crystal, symmetry, system, theory, remark, out-of-plane strain normal to (10-10) [%]
KLuS2, "R-3m, #166", under biaxial strain of -1.5% in the (10-10) plane, r2SCAN, -, 0.849
WMoB4, "R-3m, #166", under biaxial strain of +1.5% in the (10-10) plane, PBEsol, -, -0.767
Ge9Si, "R3m, #160", under biaxial strain of -1.5% in the (10-10) plane, PBE, -, 0.690
CoNiSi4, "R-3m, #166", under biaxial strain of +1% in the (10-10) plane, PBEsol, -, -0.796
Ta4CrC5, R-3m, -1% biaxial strain in the (10-10) plane, PBEsol, -, 0.664
InAlPAs, "R3m, #160", under biaxial strain of +1% in the (10-10) plane, PBEsol, -, -0.729
ZrTi2MoN4, "R3m, #160", under biaxial strain of +2.4% in the (10-10) plane, PBEsol, -, -2.105
Ti4C3, "R-3m, #166", under biaxial strain of -3% in the (10-10) plane, PBEsol, -, 3.800
CdMgSTe, "R3m, #160", under biaxial strain of +2% in the (10-10) plane, PBE, -, -1.807
Nb2CN, "R-3m, #166", under biaxial strain of -1% in the (10-10) plane, PBEsol, -, 0.677
CuPt-ordered In2AsSb, "R3m, #160", under biaxial strain of -1.5% in the (10-10) plane, PBEsol, -, 1.241
Mg6ZnO7, "R-3m, #166", under biaxial strain of -2.25% in the (10-10) plane, PBEsol, -, 1.194
Cu2InAlO4, "P-3m1, #164", under biaxial strain of +3% in the (10-10) plane, PBEsol, doubtful, -2.769
Mg2Zn3O5, "R3m, #160", under biaxial strain of -2% in the (10-10) plane, PBEsol, -, 2.142
ZnGeN2, "R-3m, #166", under biaxial strain of +0.5% in the (10-10) plane, PBEsol, -, -0.278
CoAuSi4, R-3m, +0.8% biaxial strain in the (10-10) plane, PBE, -, -0.758
Ti3Nb2N5, "R-3m, #166", under biaxial strain of -1.2% in the (10-10) plane, PBE, -, 0.932
Co4NiSi10, R-3m, -3% biaxial strain in the (10-10) plane, PBE, -, 2.816
La2Au4GaSb, "R-3m, #166", under biaxial strain of +1.2% in the (10-10) plane, PBEsol, -, -1.810
Ga2Al3As5, "R3m, #160", under biaxial strain of -3% in the (10-10) plane, PBE, -, 1.911
Zr4C3N, "R-3m, #166", under biaxial strain of +0.8% in the (10-10) plane, PBE, -, -0.400
In3GaO6, "R32, #155", under biaxial strain of +2.25% in the (10-10) plane, PBEsol, -, -1.962
Mn3PtN, "R-3m, #166", under biaxial strain of +1% in the (10-10) plane, PBEsol, -, -1.001
Hf2ZrN2, "R-3m, #166", under biaxial strain of +2.4% in the (10-10) plane, PBE, -, -1.345